Compound & Symmetry & Case & Theory & Remark & Result \\
\hline
NbCo$_{3}$Ti$_{2}$ & P4/mmm, No. 123 & - & MS2 & doubtful: it includes the strain energy of another functional's geometry & enthalpy of formation -0.30 eV/atom \\
TaVZr$_{2}$Se$_{8}$ & P$\bar{1}$, No. 2 & - & optB88-vdW & - & net spin moment 0.16 μB per atom \\
rubidium tribromoplumbate (RbPbBr$_{3}$) & R$\bar{3}$c, No. 167 & - & HSE06 & - & cell volume per atom 40.0 Å3/atom \\
SmNiRuGe2 & I-4m2 & - & MACE-MPA-0 (machine-learned potential) & without LO-TO splitting & ω$_{max}$(Γ) 231 cm^-1 \\
ordered Sn$_{0.125}$Si$_{0.875}$ & P$\bar{4}$m2, No. 115 & - & PBE0@PBE & - & calculated lowest direct band-gap energy E$_{dir}$ 1.447 eV \\
Ga$_{2}$O$_{6}$BrCl & R3m, No. 160 & - & LDA & - & calculated energy gap 2.99 eV \\
MnRu$_{3}$Ge$_{4}$ & R3, No. 146 & - & r2SCAN & - & density of states within about 0.2 eV of the Fermi energy 0.504 states/eV per atom; spin polarization near the Fermi level 23.64 %; maximum spin magnetic moment on a single atom 3.408 Bohr magnetons \\
NbAu & P4/mmm & -1% biaxial strain in the (001) plane & HISS & - & density of states within about 0.2 eV of the Fermi energy 0.532 states/eV per atom; average band velocity magnitude at E$_{F}$ 7.282 10⁵ m/s; average in-plane stress (tensile positive) -3.484 GPa \\
Cu$_{4}$CrTe$_{3}$Se & Cm, No. 8 & - & HSE06 & - & calculated energy gap 0.00 eV \\
C6H8N2O2 & P21/c & at 8 GPa & r²SCAN+D3(BJ) & - & calculated energy gap 2.05 eV \\
LaYGeN2O2 & P3m1 & - & PBEsol & doubtful: the cell is unstable against strain in DFT & elastic tensor component C$_{11}$ 152.0 GPa; elastic tensor component C$_{12}$ 77.48 GPa; elastic tensor component C$_{13}$ 76.44 GPa; elastic tensor component C$_{33}$ 225.7 GPa; elastic tensor component C$_{44}$ -7.41 GPa \\
Sr$_{2}$CuAuIn$_{4}$ & Amm2, No. 38 & - & vdW-DF3-opt1 & doubtful & density of states within about 0.2 eV of the Fermi energy 0.435 states/eV per atom \\
Ti$_{2}$Cu$_{3}$Ag$_{3}$ & Pmm2, No. 25 & +2.4% isotropic strain within the (001) plane & EAM (force field) & - & cell volume per atom 16.1 Å3/atom \\
CrNi$_{7}$ & Fm$\bar{3}$m, No. 225 & - & OFR2 & - & density of states within about 0.2 eV of the Fermi energy 1.483 states/eV per atom; spin polarization near the Fermi level -27.14 %; maximum spin magnetic moment on a single atom 2.392 Bohr magnetons \\
Rh$_{4}$CuZnGa$_{2}$ & P4/mmm, No. 123 & 67% unlike-species pairs, P4/mmm ordering & SOGGA & - & density of states within about 0.4 eV of the Fermi energy 0.718 states/eV per atom \\
NiHg$_{8}$ & I4/mmm, No. 139 & - & PBEsol & - & cell volume per atom 20.9 Å3/atom \\
SnNbPt$_{2}$Se$_{8}$ & P2/m, No. 10 & - & r²SCAN+rVV10 & - & cell volume per atom 23.5 Å3/atom \\
gamma-Nb$_{4}$N$_{3}$ & I4/mmm, No. 139 & uniaxial strain ε = -1.5% along [110] & optPBE-vdW & - & density of states within about 0.2 eV of the Fermi energy 0.401 states/eV per atom \\
Zr$_{2}$Ti$_{4}$GeAs$_{2}$ & Amm2, No. 38 & (001) biaxial strain, ε$_{∥}$ = +3%, ε$_{⊥}$ = 0 & r2SCAN & - & ΔE vs. the undeformed cell 27.54 meV atom⁻¹; average in-plane stress (tensile positive) 7.882 GPa \\
Tl$_{2}$SbBi & F$\bar{4}$3m, No. 216 & - & r2SCAN & - & D$_{calc}$ 7.803 g/cm3; average nearest-neighbor distance 2.928 angstrom; unit cell dimension a 13.61 angstrom \\
TiWNi2Si2 & P21/m & at 7.5 GPa & r2SCAN & - & density of states within about 0.4 eV of the Fermi energy 0.574 states/eV per atom \\
Sr$_{3}$ScPt$_{4}$ & P4/mmm, No. 123 & - & SevenNet-0 (machine-learned potential) & - & isotropic shear modulus μ (Hill approximation) 15.96 GPa; modulus of elasticity (Hill average) 43.85 GPa; elastic tensor component C$_{11}$ 71.97 GPa; elastic tensor component C$_{12}$ 48.99 GPa; elastic tensor component C$_{13}$ 46.75 GPa; elastic tensor component C$_{33}$ 95.12 GPa \\
C3H6N8 & P-1 & - & HSE06+BSE & - & ground-state direct-exciton binding energy 1.118 eV; E$_{opt}$ (first bright exciton) 4.171 eV; index of refraction n at a wavelength of 589 nm accounting for electron-hole attraction 1.919 \\
RbKOsO2F4 & Cm & - & HSE06 & - & cell volume per atom 16.4 Å3/atom \\